First-principles data

rutile TiO2 supercell (8 formula units) with 1 Mg substituting for Ti and 2 F for O, lowest-energy config. found, stress = 0, SG C2/m, ideal rutile axes a ≤ b | PBEsol (remark: the same calculation in PBEsol on the r2SCAN+rVV10 structure missed its lab check) | optical dielectric constant ε_opt (E ∥ a) 5.88 | electronic dielectric constant ε∞ along b 5.88 | optical-frequency dielectric constant for E ∥ c 7.10
LaPd2Si2 (I4/mmm, no. 139) | HSE06 (remark: not checked against measurements) | resistivity–mean free path product for transport along a, constant-λ approximation 15.6 ×10⁻¹⁶ Ω m² | (ρ₀λ)_c, constant mean free path 8.55 ×10⁻¹⁶ Ω m² | (ρ₀λ)_avg, average over transport directions, constant mean free path 12.3 ×10⁻¹⁶ Ω m²
*RuF5 + *B → *RuF4 + *BF on Ru(0001) | harmonic transition-state theory on optB88-vdW//rev-vdW-DF2 (remark: the same calculation in rev-vdW-DF2 missed its lab check on barriers; further bonds break past the saddle) | log10 of the forward rate coefficient in s⁻¹ per surface site at 200 °C, for unit coverages of the reactants 5.6 | log10 of the forward rate coefficient in s⁻¹ per surface site at 300 °C, for unit coverages of the reactants 6.8 | log10 of the forward rate coefficient in s⁻¹ per surface site at 400 °C, for unit coverages of the reactants 7.7 | log10 of the site-normalized backward rate constant in s⁻¹ at unit coverages, 300 °C -9.5
the aqueous cleavage of the Si-O bond of SiF2-O in the ring SiF2O(SiH2O)2 (a cluster model of strained SiO2) by HF with H3O⁺, 3 further explicit waters, etchant at 1 mol/L, its parts already together, associative path | ωB97M-V/SMD//B3LYP-D4 (remark: this method missed its lab check) | Gibbs free energy of the reactant complex relative to the separated reactants at 25 °C 24.0 kJ mol⁻¹ | Gibbs free energy of the first transition state (Si-F bond formation and H transfer) relative to the separated reactants at 25 °C 58.4 kJ mol⁻¹ | Gibbs free energy of the first intermediate (adduct) relative to the separated reactants at 25 °C 49.0 kJ mol⁻¹ | relative Gibbs energy of the adduct INT2 (25 °C, separated reactants as zero) 33.5 kJ mol⁻¹ | ΔG(separated reactants → product complex) at 25 °C 11.1 kJ mol⁻¹
gas-phase dissociation Ta(NEtMe) → Ta + NEtMe | CCSD(T)//ωB97X-D3(BJ) (remark: not checked against measurements; an atom's spin-orbit lowering may be too small) | bond dissociation energy at 0 K 3.54 eV
gas-phase ligand-exchange reaction Zn(C2H5)2 + AlH3 → ZnH(C2H5) + AlH2(C2H5) | collision-limit rate theory on PBE0-D3(BJ)//ωB97X-D3(BJ) (remark: not checked against measurements; no saddle was found, and the real rate may be far lower) | upper bound on log10 k_HPL at 100 °C (k in cm³/molecule/s) -9.3 | upper bound on log10 k_HPL at 200 °C (k in cm³/molecule/s) -9.3 | upper bound on log10 k_HPL at 300 °C (k in cm³/molecule/s) -9.3 | upper bound on log10 k_HPL at 400 °C (k in cm³/molecule/s) -9.2
SiO2 on Si0.5Ge0.5(001) strained to Si, O atom (bonded to 2 Si at 1.59 to 1.64 Å with an angle of 155°; 2.7 Å from the defect's centre; 0.3 Å into the amorphous SiO2 from the interface) at an O vacancy with added N (charge -1; 0.1 Å into the Si0.5Ge0.5 from the interface) in a stack | HSE06 (remark: one small model of the interface; the alloy is an ordered stand-in; includes a wider rearrangement of the stack; atoms move off their sites) | ground-state IAO charge of O -0.92 e
bare Cu(111), reaction RuO4 → RuO4* (between the inhibitors) at a full inhibitor layer of 1,2,4-triazole (bound by triazole → C2H2N3* + ½ H2; 5.4 per nm²), 1.48 nm² cell, gas at 10 Pa | transition-state theory on rev-vdW-DF2//r²SCAN+rVV10 (remark: not checked against measurements; from a constrained structure, not a true saddle; the inhibitors move aside, over an unknown barrier; the top may be a constrained point on the way into the layer; with estimated vibrations) | Ea(from adsorbed state, 250 °C) in the Arrhenius rate law 0.49 eV | log k (base 10, k in s⁻¹) for the surface reaction from the adsorbed state at 250 °C 7.4 | log10 of the reaction probability per impingement at T = 250 °C -5.6
GaN:Sn (P63mc, [Sn] = 2.7×10²¹ cm⁻³, 6.25% of Ga sites), periodic neutral impurities, r2SCAN lattice of the undoped host, spin-orbit coupling neglected | r2SCAN (remark: not checked against measurements) | Fermi energy measured from the bottom of the conduction band for rigid filling of the undoped host bands with as many electrons 1.883 eV | DOS at the Fermi level in the rigid-band approximation (undoped host, same electron density) 3.7e+21 per eV per cm³
the aqueous cleavage of the Si-C bond of Si(OH)3-C2H5 (a cluster model of a low-k film, as made or after a plasma) by HF, 3 further explicit waters, etchant at 1 mol/L, associative path | ωB97M-V/C-PCM//B3LYP-D4 (remark: this method missed its lab check) | Gibbs free energy of the reactant complex relative to the separated reactants at 25 °C 20.1 kJ mol⁻¹ | Gibbs free energy of the first transition state (Si-F bond formation and H transfer) relative to the separated reactants at 25 °C 77.3 kJ mol⁻¹ | Gibbs free energy of the intermediate (adduct) relative to the separated reactants at 25 °C 72.9 kJ mol⁻¹ | Gibbs free energy of TS2 (Si–C bond cleavage with H transfer) relative to the separated reactants at 25 °C 162.4 kJ mol⁻¹ | ΔG(separated reactants → product complex) at 25 °C -97.7 kJ mol⁻¹
a-In–Ga–Zn–O with cation ratio In:Ga:Zn = 2:1:1, Ga atom (bonded to 5 O; to 6 O without the defect; 2.80 Å from the defect) at interstitial H (charge -1; as a hydroxyl; nearest metals Ga at 2.4 Å, Ga at 2.7 Å, In at 2.7 Å, Ga at 2.8 Å and Ga at 3.1 Å) | r2SCAN (remark: not checked against measurements; a learned potential made the glass; the structure isn't a minimum in HSE06; it may ionize in a larger cell; metals trap two of the electrons, and in HSE06 such forms are almost never as stable as charge +1; without the cell's charged background, about 0.2 eV higher per unit of positive charge; with the core hole its sign may differ) | initial-state chemical shift of the Ga 1s binding energy from its mean in the defect-free film 0.11 eV | initial-state contribution to the Ga 1s binding energy shift, referenced to the same atom with no defect present 0.05 eV
Si(001)-2x1:H, reaction SiH3(g) + H* → SiH4(g) (abstraction by a radical) at a surface Ge atom next to Si, slab model with a 2.36 nm² lateral cell | HSE06-D3(BJ)//r²SCAN+rVV10 (remark: not checked against measurements) | reaction energy with both reactants and products at infinite separation -0.81 eV | ΔE_rxn from the separated reactants to the adsorbed products, prior to desorption -1.14 eV | ΔE_des of the gaseous product 0.33 eV
amorphous indium gallium zinc oxide (In:Ga:Zn = 3:1:1 in atomic ratio) with interstitial hydrogen, q = +1, hydroxyl site: O coordinated by In (2.13 Å), In (2.21 Å), In (2.33 Å), next O 1.36 Å away from H | r2SCAN (remark: a learned potential made the glass; this method's wavenumbers just missed their lab check) | O-H stretching vibration wavenumber without anharmonic correction 2151 cm^-1 | O–H distance 1.050 angstrom | Bader charge on H 0.63 e
Rh(acac) adsorbed on Al/Rh-terminated RhAl(110), acac: acetylacetonate | rev-vdW-DF2 | shortest Rh–Al bond length between adsorbate and surface 2.39 angstrom | minimum Rh(ads)-Rh(surf) bond distance 2.69 angstrom | shortest O–Al bond length between adsorbate and surface 1.89 angstrom | shortest O–Rh bond length between adsorbate and surface 2.21 angstrom | longest C-C bond length in the adsorbate 1.51 angstrom | r_max(C–O), adsorbate-internal bonds 1.38 angstrom
pristine Mo(110), C atom (bonded to 3 H and C) of intact adsorbed BuOH, 0.89 nm⁻² coverage | r²SCAN+rVV10 | distance from C to its nearest bonded H neighbour 1.09 angstrom | maximum C–H bond length 1.10 angstrom | r(C-C) 1.52 angstrom | height h above the top non-H atom of the adsorbate-free slab 3.8 angstrom
symmetric Σ17 [001] tilt boundary on (530) in RuAl with the CsCl structure | RPBE (remark: not checked against measurements; may depend on the cell's size) | grain boundary energy per unit area 1.324 J m-2
SiBrCl3* → SiCl3* + Br* on the Si/Ti-terminated C54-TiSi2(131) surface (lattice parameters a < b < c) | rev-vdW-DF2 (remark: not checked against measurements) | ΔrE for separately adsorbed species -2.53 eV
beta-N4Si3, Mn(Si), total magnetization (μB): 3 for q = 0, 4 for q = -1 | r2SCAN (remark: such barriers missed their lab check, and real ones can be far lower) | Marcus barrier height for hole trapping at the defect with charge -1 0.14 eV
alpha-Al2O3 (R-3c, no. 167), Rh(Al), total magnetization (μB): 2 for q = +2, 1 for q = +1 | r2SCAN (remark: from an extrapolated curve; such barriers missed their lab check, and real ones can be far lower) | Marcus barrier height for hole trapping at the defect with charge +1 0.18 eV
single Mn adatom on free-standing graphene containing a reconstructed V2(555-777) divacancy | RPBE on r²SCAN+rVV10 geometries (remark: not checked against measurements; a lower path may be missing; assumes that the spin changes freely) | barrier to cross the sheet from its landing position 2.82 eV
the gas-phase dissociative ionization e⁻ + ZnMe2(NCMe) → ZnMe(NCMe)⁺ + CH3 + 2 e⁻, NCMe: acetonitrile | B2GP-PLYP-D3(BJ)//ωB97X-D3(BJ) (remark: not checked against measurements) | 0 K thermochemical threshold energy 7.83 eV
α-quartz GeO2 (P3121, no. 152), Al(Ge), energetically preferred configuration in each charge state | DD-r²SCAN (remark: not checked against measurements) | (+1/0) level relative to the valence band maximum 1.82 eV | rate of change with pressure of ET − EV for the (+1/0) level 3 meV/GPa | d(EC − ET)/dp, +1/0 level 45 meV/GPa
the gas-phase dissociative electron attachment e⁻ + Ni(dmap) → Ni⁻ + dmap, dmap: 1-dimethylamino-2-propoxo | ωB97M-V//ωB97X-D3(BJ) (remark: not checked against measurements; the double hybrid and the other functionals disagree) | 0 K thermochemical threshold energy 2.69 eV
an isolated pair of neutral Ti and Au atoms, lowest electronic state found, spin-unrestricted | scalar-relativistic r²SCAN | ⟨S²⟩ value at R = 1.3 Å 3.77 | ⟨S²⟩ value at R = 1.4 Å 3.76 | ⟨S²⟩ value at R = 1.5 Å 3.76 | ⟨S²⟩ value at R = 1.6 Å 3.76 | ⟨S²⟩ value at R = 1.8 Å 3.76 | ⟨S²⟩ value at R = 2 Å 3.76
N-precovered Rh(111) (4.0 N per nm²) with adsorbed CCHCHCCHC, slab area 1.01 × 10⁻¹⁴ cm² per cell | rev-vdW-DF2 (remark: the layer rearranges into a higher form than its reference, and a lower one may exist) | shortest C–Rh bond length between adsorbate and surface 1.94 angstrom | longest C-C bond length in the adsorbate 1.47 angstrom | r_max(C–H), adsorbate-internal bonds 1.10 angstrom
O vacancy near the interface of SiO2 on the (0001) and (000-1) faces of 4H-SiC, 2.6 Å inside the amorphous SiO2 layer from interface 1, which it forms with the Si face ((0001)) of 4H-SiC, at a site with 2 bonds to Si | TASK (remark: one site in one model; the carrier is trapped on other atoms nearby; not converged with the cell's size; the same calculation in HSE06 missed its lab check) | spacing of the (q/q−1) and (q+1/q) charge transition levels, U_eff = ε(q/q−1) − ε(q+1/q), at q = +1 -0.96 eV
gas-phase MoF4Cl fragmenting into MoF3Cl and atomic fluorine | ωB97M-V//ωB97X-D3(BJ) (remark: not checked against measurements) | bond dissociation energy at 0 K 3.79 eV
the gas-phase dissociation AsH2(SiH3)⁻ → AsH2 + SiH3⁻ | ωB97M-V//ωB97X-D3(BJ) (remark: not checked against measurements; the ion is at best metastable) | energy change on dissociation at 0 K 0.87 eV
aqueous half-reaction [Co(H2PO4)(H2O)5]²⁺ + e⁻ ⇌ [Co(H2PO4)(H2O)5]⁺, ligand, in any protonation state: phosphate | ωB97M-V/SMD//B3LYP-D4 with no outer waters and a literature proton hydration energy (remark: this method missed its lab check; the method's mean absolute error on like measurements is 0.49 V) | standard half-cell reduction potential versus SHE 2.47 V
pristine Co(0001), ordered monolayer of the sulfonic acid C8H18O3S (R-SO3H → RSO3* + ½ H2, R = octyl), 1-molecule cell, 3.17 molecules/nm² | r²SCAN+rVV10 on rev-vdW-DF2 geometries (remark: not checked against measurements; uncertain by about 0.2 μB) | Δμ_spin of the ferromagnetic slab (coated − uncoated) 0.5 μB per molecule
hydroxylated (101) surface of α-cristobalite SiO2, 4.9 OH nm⁻², all single silanols, reaction O-MoCl2(OH)2* + H2O → O-MoCl(OH)3* + HCl (co-reactant's ligand exchange; following O-H* + MoCl5 → O-MoCl4* + HCl and then O-MoCl4* + H2O → O-MoCl3(OH)* + HCl and then O-MoCl3(OH)* + H2O → O-MoCl2(OH)2* + HCl; the grafted Mo is bonded to one O of the surface), slab model with a 1.63 nm² lateral cell | transition-state theory on ωB97M-V//r²SCAN+rVV10 (remark: r2SCAN+rVV10 missed its lab check on barriers; a lower path may exist; other bonds change too; the products lie above the transition state) | log10 of the rate in s⁻¹ per unoccupied site for gas-phase reactant at 1 Torr crossing the barrier at 100 °C 0.8 | log10 of the rate in s⁻¹ per unoccupied site for gas-phase reactant at 1 Torr crossing the barrier at 200 °C 0.9 | log10 of the rate in s⁻¹ per unoccupied site for gas-phase reactant at 1 Torr crossing the barrier at 300 °C 0.9 | log10 of the rate in s⁻¹ per unoccupied site for gas-phase reactant at 1 Torr crossing the barrier at 400 °C 1.0 | log10 of the surface reaction rate constant in s⁻¹, starting from the adsorbed state, at 100 °C 2.1 | log10 of the surface reaction rate constant in s⁻¹, starting from the adsorbed state, at 200 °C 4.3
O atom transfer from adsorbed WOI3 to the Si-terminated (112) surface of tetragonal WSi2, leaving WI3* | rev-vdW-DF2 (remark: this method puts whole depositions too far uphill; the surface itself rearranges) | ΔrE for separately adsorbed species -0.92 eV